{"compound": "the reaction Ti(CH3CH(CH3)O)2(NH2)* → Ti(CH3CH(CH3)O)2(NH)* + H* on N/Ti-terminated TiN(100)", "method": "rev-vdW-DF2", "N-H bond length in the transition state (breaking bond) [Å]": 1.42, "TS imaginary mode frequency with a frozen slab (absolute value) [cm-1]": 1190, "net Bader charge of the adsorbate at the transition state [e]": -0.13, "E_ZPE(TS) − E_ZPE(IS) [eV]": -0.17}
{"compound": "surface dissociation step CHNH2* + * → CHNH* + H* on Al/Rh-terminated RhAl(110)", "method": "rev-vdW-DF2", "N-H bond length in the transition state (breaking bond) [Å]": 1.55, "TS imaginary mode frequency with a frozen slab (absolute value) [cm-1]": 811, "net Bader charge of the adsorbate at the transition state [e]": -0.25, "E_ZPE(TS) − E_ZPE(IS) [eV]": -0.25}
{"compound": "surface dissociation step NH2* + * → NH* + H* on Al/Co-terminated CoAl(110)", "method": "rev-vdW-DF2", "N-H bond length in the transition state (breaking bond) [Å]": 1.41, "TS imaginary mode frequency with a frozen slab (absolute value) [cm-1]": 1012, "net Bader charge of the adsorbate at the transition state [e]": -0.89, "E_ZPE(TS) − E_ZPE(IS) [eV]": -0.17}
{"compound": "TaN(10-11) surface reaction CHNH* → HCN* + H* (ε phase, N-terminated slab)", "method": "rev-vdW-DF2", "N-H bond length in the transition state (breaking bond) [Å]": 1.34, "TS imaginary mode frequency with a frozen slab (absolute value) [cm-1]": 1560, "net Bader charge of the adsorbate at the transition state [e]": -1.08, "E_ZPE(TS) − E_ZPE(IS) [eV]": -0.16}
{"compound": "the reaction CHNH2* → CHNH* + H* on W(110)", "method": "rev-vdW-DF2", "N-H bond length in the transition state (breaking bond) [Å]": 1.40, "TS imaginary mode frequency with a frozen slab (absolute value) [cm-1]": 1246, "net Bader charge of the adsorbate at the transition state [e]": -0.96, "E_ZPE(TS) − E_ZPE(IS) [eV]": -0.17}
{"compound": "the reaction NH3* → NH2* + H* on Hf/N-terminated HfN(100)", "method": "rev-vdW-DF2", "remark": "the program warned about an electronic state", "N-H bond length in the transition state (breaking bond) [Å]": 1.46, "TS imaginary mode frequency with a frozen slab (absolute value) [cm-1]": 1089, "net Bader charge of the adsorbate at the transition state [e]": -0.18, "E_ZPE(TS) − E_ZPE(IS) [eV]": -0.16}
{"compound": "elementary step NH3(ads) + I(ads) → NH2(ads) + HI(ads) on the Si-terminated (111) surface of NiSi2", "method": "rev-vdW-DF2", "N-H bond length in the transition state (breaking bond) [Å]": 2.80, "length of the forming H-I bond in the transition state [Å]": 1.64, "TS imaginary mode frequency with a frozen slab (absolute value) [cm-1]": 229, "net Bader charge of the adsorbate at the transition state [e]": -0.76, "E_ZPE(TS) − E_ZPE(IS) [eV]": -0.23}
{"compound": "splitting of chemisorbed CH3NH into adsorbed CH3N and a hydrogen adatom on Al-terminated θ-CuAl2(001)", "method": "rev-vdW-DF2", "N-H bond length in the transition state (breaking bond) [Å]": 1.56, "TS imaginary mode frequency with a frozen slab (absolute value) [cm-1]": 1235, "net Bader charge of the adsorbate at the transition state [e]": -1.69, "E_ZPE(TS) − E_ZPE(IS) [eV]": -0.22}
{"compound": "elementary step Mo(NH3)Br* → Mo(NH2)Br* + H* on β-Mo2N(001) (Mo/N termination)", "method": "rev-vdW-DF2", "N-H bond length in the transition state (breaking bond) [Å]": 1.33, "TS imaginary mode frequency with a frozen slab (absolute value) [cm-1]": 1119, "net Bader charge of the adsorbate at the transition state [e]": -0.36, "E_ZPE(TS) − E_ZPE(IS) [eV]": -0.17}
{"compound": "surface reaction NH2* + O* ⟶ NH* + OH* on the Co(0001) slab", "method": "rev-vdW-DF2", "N-H bond length in the transition state (breaking bond) [Å]": 1.35, "length of the forming H-O bond in the transition state [Å]": 1.22, "TS imaginary mode frequency with a frozen slab (absolute value) [cm-1]": 1485, "net Bader charge of the adsorbate at the transition state [e]": -1.33, "E_ZPE(TS) − E_ZPE(IS) [eV]": -0.16}
{"compound": "the reaction CH3NH2* → CH3NH* + H* on Ni/Si-terminated NiSi(010) (axes b < a < c)", "method": "rev-vdW-DF2", "N-H bond length in the transition state (breaking bond) [Å]": 1.46, "TS imaginary mode frequency with a frozen slab (absolute value) [cm-1]": 1171, "net Bader charge of the adsorbate at the transition state [e]": -0.61, "E_ZPE(TS) − E_ZPE(IS) [eV]": -0.20}
{"compound": "reaction NH* + O* → OH* + N* on Si-terminated Mo3Si(110)", "method": "rev-vdW-DF2", "N-H bond length in the transition state (breaking bond) [Å]": 1.37, "length of the forming H-O bond in the transition state [Å]": 1.18, "TS imaginary mode frequency with a frozen slab (absolute value) [cm-1]": 1061, "net Bader charge of the adsorbate at the transition state [e]": -2.48, "E_ZPE(TS) − E_ZPE(IS) [eV]": -0.12}
{"compound": "dissociation of adsorbed NH2NH into adsorbed NHNH and H on Cu(111)", "method": "rev-vdW-DF2", "N-H bond length in the transition state (breaking bond) [Å]": 1.48, "TS imaginary mode frequency with a frozen slab (absolute value) [cm-1]": 1106, "net Bader charge of the adsorbate at the transition state [e]": -0.46, "E_ZPE(TS) − E_ZPE(IS) [eV]": -0.25}
{"compound": "surface dissociation step NH2* + * → NH* + H* on Co/Si-terminated CoSi2(110)", "method": "rev-vdW-DF2", "N-H bond length in the transition state (breaking bond) [Å]": 1.45, "TS imaginary mode frequency with a frozen slab (absolute value) [cm-1]": 1444, "net Bader charge of the adsorbate at the transition state [e]": -1.17, "E_ZPE(TS) − E_ZPE(IS) [eV]": -0.20}
{"compound": "the reaction N(CH3)2* + N2H4* → HN(CH3)2* + NH2NH* on Mo(110)", "method": "rev-vdW-DF2", "N-H bond length in the transition state (breaking bond) [Å]": 1.22, "length of the forming N-H bond in the transition state [Å]": 1.38, "TS imaginary mode frequency with a frozen slab (absolute value) [cm-1]": 823, "net Bader charge of the adsorbate at the transition state [e]": -0.53, "E_ZPE(TS) − E_ZPE(IS) [eV]": -0.11}
{"compound": "reaction dmap* + N2H4* → Hdmap* + NH2NH* on Ni(111)", "system": "Hdmap: 1-dimethylamino-2-propanol, dmap: 1-dimethylamino-2-propoxide", "method": "rev-vdW-DF2", "remark": "the saddle is only one stage's, and another may be higher; DFT didn't follow the whole path", "N-H bond length in the transition state (breaking bond) [Å]": 1.35, "length of the forming O-H bond in the transition state [Å]": 1.15, "TS imaginary mode frequency with a frozen slab (absolute value) [cm-1]": 364, "net Bader charge of the adsorbate at the transition state [e]": -0.37, "E_ZPE(TS) − E_ZPE(IS) [eV]": -0.16}
{"compound": "reaction of adsorbed NH3 with adsorbed Br to form adsorbed NH2 and HBr on the Si-terminated (210) surface of TiSi (lattice constants b < c < a)", "method": "rev-vdW-DF2", "N-H bond length in the transition state (breaking bond) [Å]": 1.67, "length of the forming H-Br bond in the transition state [Å]": 1.56, "TS imaginary mode frequency with a frozen slab (absolute value) [cm-1]": 350, "net Bader charge of the adsorbate at the transition state [e]": -0.74, "E_ZPE(TS) − E_ZPE(IS) [eV]": -0.17}
{"compound": "dissociation of adsorbed NH2 into adsorbed NH and H on Ir(211)", "method": "rev-vdW-DF2", "N-H bond length in the transition state (breaking bond) [Å]": 1.48, "TS imaginary mode frequency with a frozen slab (absolute value) [cm-1]": 1330, "net Bader charge of the adsorbate at the transition state [e]": -0.39, "E_ZPE(TS) − E_ZPE(IS) [eV]": -0.24}
{"compound": "N2H4* → NH2NH* + H* on Ru(0001) precovered with 9.8 NH/nm²", "system": "periodic surface cell of 1.02 square nanometres", "method": "rev-vdW-DF2", "remark": "the layer rearranges into a higher form than its reference, and a lower one may exist", "N-H bond length in the transition state (breaking bond) [Å]": 1.57, "TS imaginary mode frequency with a frozen slab (absolute value) [cm-1]": 1072, "net Bader charge of the adsorbate at the transition state [e]": -0.32, "E_ZPE(TS) − E_ZPE(IS) [eV]": -0.26}
{"compound": "surface dissociation step CNH* + * → CN* + H* on Si/Ti-terminated Ti5Si3(0001)", "method": "rev-vdW-DF2", "remark": "the program warned about an electronic state", "N-H bond length in the transition state (breaking bond) [Å]": 1.36, "TS imaginary mode frequency with a frozen slab (absolute value) [cm-1]": 930, "net Bader charge of the adsorbate at the transition state [e]": -1.42, "E_ZPE(TS) − E_ZPE(IS) [eV]": -0.19}
{"compound": "the reaction N2H4* → NH2NH* + H* on Rh(111) precovered with 1.9 acac per nm²", "system": "1.57 nm² cell, acac: acetylacetonate", "method": "rev-vdW-DF2", "remark": "the barrier may be too high, as the path starts above the reactants' lowest state", "N-H bond length in the transition state (breaking bond) [Å]": 1.53, "TS imaginary mode frequency with a frozen slab (absolute value) [cm-1]": 1048, "net Bader charge of the adsorbate at the transition state [e]": 0.03, "E_ZPE(TS) − E_ZPE(IS) [eV]": -0.29}
{"compound": "reaction NH* + O* → OH* + N* on Si-terminated C54-TiSi2(111)", "method": "rev-vdW-DF2", "N-H bond length in the transition state (breaking bond) [Å]": 1.30, "length of the forming H-O bond in the transition state [Å]": 1.26, "TS imaginary mode frequency with a frozen slab (absolute value) [cm-1]": 1287, "net Bader charge of the adsorbate at the transition state [e]": -2.88, "E_ZPE(TS) − E_ZPE(IS) [eV]": -0.14}
{"compound": "H loss from CH3NH2* to give CH3NH* and H* on the Si-terminated (10-11) facet of hexagonal-phase MoSi2", "method": "rev-vdW-DF2", "N-H bond length in the transition state (breaking bond) [Å]": 1.59, "TS imaginary mode frequency with a frozen slab (absolute value) [cm-1]": 1093, "net Bader charge of the adsorbate at the transition state [e]": -0.69, "E_ZPE(TS) − E_ZPE(IS) [eV]": -0.22}
{"compound": "NH3* ⟶ NH2* + H* at the Si-terminated (011) facet of IrSi (lattice constants b < a < c)", "method": "rev-vdW-DF2", "N-H bond length in the transition state (breaking bond) [Å]": 1.42, "TS imaginary mode frequency with a frozen slab (absolute value) [cm-1]": 1241, "net Bader charge of the adsorbate at the transition state [e]": -0.33, "E_ZPE(TS) − E_ZPE(IS) [eV]": -0.21}
{"compound": "the reaction CHNH* → HCN* + H* on Al/Sc-terminated Al3Sc(111)", "method": "rev-vdW-DF2", "N-H bond length in the transition state (breaking bond) [Å]": 1.47, "TS imaginary mode frequency with a frozen slab (absolute value) [cm-1]": 1176, "net Bader charge of the adsorbate at the transition state [e]": -2.06, "E_ZPE(TS) − E_ZPE(IS) [eV]": -0.20}
{"compound": "CH3NH2* → CH3NH* + H* step on the Ni-terminated δ-Ni2Si(100) slab (axes b < a < c)", "method": "rev-vdW-DF2", "N-H bond length in the transition state (breaking bond) [Å]": 1.42, "TS imaginary mode frequency with a frozen slab (absolute value) [cm-1]": 1043, "net Bader charge of the adsorbate at the transition state [e]": -0.29, "E_ZPE(TS) − E_ZPE(IS) [eV]": -0.18}
{"compound": "the reaction (CH3)3CNH2* → (CH3)3CNH* + H* on Si-terminated tetragonal WSi2(112)", "method": "rev-vdW-DF2", "N-H bond length in the transition state (breaking bond) [Å]": 1.53, "TS imaginary mode frequency with a frozen slab (absolute value) [cm-1]": 1093, "net Bader charge of the adsorbate at the transition state [e]": -0.64, "E_ZPE(TS) − E_ZPE(IS) [eV]": -0.22}
{"compound": "the reaction CHNH2* → CHNH* + H* on Si-terminated NbSi2(10-12)", "method": "rev-vdW-DF2", "remark": "the surface itself rearranges", "N-H bond length in the transition state (breaking bond) [Å]": 1.58, "TS imaginary mode frequency with a frozen slab (absolute value) [cm-1]": 1201, "net Bader charge of the adsorbate at the transition state [e]": -1.40, "E_ZPE(TS) − E_ZPE(IS) [eV]": -0.23}